DFT results

With PET-OMAD-S (machine-learned potential), we obtain for ordered AlP0.875As0.125 (R3m, no. 160) a lowest optical phonon at the zone centre (negative if imaginary) of 44.31 cm⁻¹. With SevenNet-0 (machine-learned potential), we obtain for CdNaO2 (P4/mmm) a lowest optical phonon at the zone centre (negative if imaginary) of 121.6 cm⁻¹. Calculations on Ti6GaAs (P-6m2, no. 187) with SevenNet-l3i5 (machine-learned potential) yield a lowest optical phonon at the zone centre (negative if imaginary) of 102.3 cm⁻¹. Calculations on InAlN2 (Pmn21) (at 1.5 GPa) with PBE yield a lowest optical phonon at the zone centre (negative if imaginary) of 99.63 cm⁻¹. With LDA, we obtain for 1T-SnSSe a lowest optical phonon at the zone centre (negative if imaginary) of 149.7 cm⁻¹. With rVV10, we obtain for ZrHf2SSe5 (P3m1) a lowest optical phonon at the zone centre (negative if imaginary) of 18.35 cm⁻¹. With MACE-MPA-0 (machine-learned potential), we obtain for CoPt7Ni6 (C2/m, no. 12) a lowest optical phonon at the zone centre (negative if imaginary) of 54.54 cm⁻¹. Calculations on niobium arsenide (NbAs) (I41md, no. 109) (in the unit cell of NbP) with PET-OMat-S (machine-learned potential) yield a lowest optical phonon at the zone centre (negative if imaginary) of 160.5 cm⁻¹. With LDA, we obtain for PbGe3 (P3m1, no. 156) a lowest optical phonon at the zone centre (negative if imaginary) of 32.04 cm⁻¹. With PET-OMat-S (machine-learned potential), we obtain for Ta2WGe3 (Cmcm, no. 63) a lowest optical phonon at the zone centre (negative if imaginary) of -84.66 cm⁻¹. With r²SCAN, we obtain for ordered LiTa0.5Nb0.5O3 (R3, no. 146) (at 8 gigapascals) a lowest optical phonon at the zone centre (negative if imaginary) of 162.3 cm⁻¹, a mean electronic relative permittivity of 4.885, a long-wavelength refractive index (mean over directions) of 2.210 and a birefringence (extraordinary less ordinary index) of -0.010. Calculations on 1T-titanium diselenide (P-3m1, no. 164) (at 4 gigapascals) with GFN1-xTB (tight binding) (remark: doubtful: it relaxed to a cell whose proportions differ from the given one's by over 8%) yield a lowest optical phonon at the zone centre (negative if imaginary) of 135.0 cm⁻¹. Calculations on hexagonal lanthanum oxide with PET-OMAD-S (machine-learned potential) (remark: doubtful: it relaxed to a cell whose proportions differ from the given one's by over 8%) yield a lowest optical phonon at the zone centre (negative if imaginary) of 115.8 cm⁻¹. With PBE+D3(BJ), we obtain for demicheleite-(Cl) (bismuth sulfochloride) (Pnma, no. 62) a lowest optical phonon at the zone centre (negative if imaginary) of 27.40 cm⁻¹, a mean electronic relative permittivity of 7.604 and a long-wavelength refractive index (mean over directions) of 2.758. With MACE-MPA-0+D3(BJ) (machine-learned potential), we obtain for a sheet of BiSbS3 a lowest optical phonon at the zone centre (negative if imaginary) of 47.30 cm⁻¹. With PET-OMat-S (machine-learned potential), we obtain for NaCl-type indium monotelluride (-3% strain along the [001] axis, no transverse cell relaxation) a lowest optical phonon at the zone centre (negative if imaginary) of 62.58 cm⁻¹. Calculations on NbSTe (F-43m) with PBE yield a lowest optical phonon at the zone centre (negative if imaginary) of 63.39 cm⁻¹. Calculations on a sheet of ZrSnS4 (+2.4% uniaxial strain in its plane, at right angles to a shortest lattice vector) with PET-MAD-S 1.6 (machine-learned potential) yield a lowest optical phonon at the zone centre (negative if imaginary) of 55.69 cm⁻¹. With PET-MAD-S 1.6 (machine-learned potential), we obtain for InLiO (P4/mmm, no. 123) (at 5 gigapascals) a lowest optical phonon at the zone centre (negative if imaginary) of 144.2 cm⁻¹. With CHGNet 0.3.0 (machine-learned potential), we obtain for cubic LaAlO3 (Pm-3m) (+0.8% biaxial strain in the (001) plane) a lowest optical phonon at the zone centre (negative if imaginary) of 69.85 cm⁻¹. Calculations on ZnTiBr6 (R-3, no. 148) with PET-MAD-S 1.6 (machine-learned potential) yield a lowest optical phonon at the zone centre (negative if imaginary) of -37.34 cm⁻¹. Calculations on copper aluminum ditelluride (CuAlTe2) (R-3m, no. 166) with SevenNet-l3i5 (machine-learned potential) yield a lowest optical phonon at the zone centre (negative if imaginary) of 41.75 cm⁻¹. With PBEsol, we obtain for Li5ZrNAs2 (P4/mmm) a lowest optical phonon at the zone centre (negative if imaginary) of -105.4 cm⁻¹. With PBEsol, we obtain for CdZnAsI (R3m, no. 160) (-3% biaxial strain in (0001), no Poisson relaxation) a lowest optical phonon at the zone centre (negative if imaginary) of 33.74 cm⁻¹.